Computed values

## Mg-Y-Bi compound Mg5Y6Bi (Immm)
r2SCAN meta-GGA results
lattice constant a: 5.399 Å
lattice constant b: 7.530 Å
lattice constant c: 16.21 Å

## YTlGeBr6 (P312), V(Br)× center, relative to the pure elements, supercell of 27 atoms
HSE06 hybrid DFT results
formation energy: 3.09 eV

## Cd2Hg2SSe3 (Pm), Te(Se) center (site 1 of 3), 1/12 substitution
PET-OMat-S (machine-learned potential) results
substitution energy: 0.23 eV

## PdZn3 (I4/mmm), (100) surface, 7.4 Å film
HSE06 hybrid DFT results
density of states within about 0.2 eV of the Fermi level: 0.232 states/eV per atom

## Ca-Au-Al compound CaAuAl (P31m), Au(Ca)× center, 27-atom simulation cell
vdW-DF3-opt1 results
density of states within about 0.4 eV of the Fermi level: 0.513 states/eV per atom

## hafnium tungsten molybdenum silicide (HfWMo2Si8) (Cmmm), V(Si)× center (next to 4 Mo, 5 Si and 1 W), 24-atom simulation cell
r2SCAN meta-GGA results
mean outward shift of the defect site's first shell of neighbours: -0.035 Å
largest shift of a host atom: 0.142 Å

## Ti-Mo-Co compound Ti3Mo2Co (P4/mmm), V(Ti)× center (14-fold site), relative to the pure elements, supercell of 24 atoms
PET-OMat-S (machine-learned potential) results
formation energy: 3.22 eV

## In2NAs (P1), V(N)× center (site 2 of 3), 24-atom simulation cell
r2SCAN meta-GGA results
calculated gap between filled and empty levels: 0.000 eV

## Zr2Rh2Ag (P4/mbm)
sX-LDA results
calculated band gap: 0.00 eV

## iron nitride (Fe3N2) (Pnma), (001) face, film thickness 22.0 Å
DFT (PBEsol) results
work function: 4.97 eV

## Mg-Mn-Ni compound Mg8MnNi15 (R-3m)
PBEsol+DMFT results
largest lasting moment of a d shell in the paramagnet: 3.178 μB
largest instantaneous moment of a d shell: 3.392 μB

## Ag-Cu-Al-Sn compound Ag6Cu3Al2Sn4 (C2/m)
r2SCAN+D3(BJ) results
calculated band gap: 0.00 eV

## HfTi3C3N (R3m)
r2SCAN meta-GGA results
lattice constant a: 3.113 Å
lattice constant c: 30.29 Å

## tungsten molybdenum carbide (W3MoC4) (P-6m2), (11-20) face, film thickness 4.3 Å
r2SCAN meta-GGA results
density of states within about 0.2 eV of the Fermi level: 0.674 states/eV per atom

## aluminum vanadate (C2/m)
r2SCAN meta-GGA results
calculated band gap: 2.63 eV

## magnesium nickel silicide (MgNi2Si2) (I4/mmm), In(Si) center, 1/10 substitution
DFT-LDA results
remark: doubtful: it includes the strain energy of another functional's geometry
substitution energy: 1.45 eV